[PBE0-D3(BJ)] gas-phase reaction ZnMeCl → ZnCl + Me: d(Zn-C) to the leaving ligand in the reactant = 1.910 angstrom, total WMBO to the leaving ligand = 0.66, relaxed force constant of the breaking bond = 242 N/m, q_Bader(leaving ligand) in the reactant = -0.32 e, bond snapping energy (electronic, unrelaxed fragments) = 350 kJ mol⁻¹
[PBE0-D3(BJ)] gas-phase reaction ZnCl(dmp) → ZnCl + dmp, dmp: 3-dimethylaminopropyl: d(Zn-C) to the leaving ligand in the reactant = 1.952 angstrom, d(Zn-N) to the leaving ligand in the reactant = 2.231 angstrom, total WMBO to the leaving ligand = 0.69, q_Bader(leaving ligand) in the reactant = -0.30 e, bond snapping energy (electronic, unrelaxed fragments) = 388 kJ mol⁻¹
[PBE0-D3(BJ)] gas-phase reaction ZnMe(NEtMe) → Zn(NEtMe) + Me: d(Zn-C) to the leaving ligand in the reactant = 1.911 angstrom, total WMBO to the leaving ligand = 0.64, relaxed force constant of the breaking bond = 242 N/m, q_Bader(leaving ligand) in the reactant = -0.37 e, bond snapping energy (electronic, unrelaxed fragments) = 360 kJ mol⁻¹
[PBE0-D3(BJ)] gas-phase reaction ZnH(tBu) → ZnH + tBu: d(Zn-C) to the leaving ligand in the reactant = 1.963 angstrom, total WMBO to the leaving ligand = 0.47, relaxed force constant of the breaking bond = 202 N/m, q_Bader(leaving ligand) in the reactant = -0.38 e, bond snapping energy (electronic, unrelaxed fragments) = 284 kJ mol⁻¹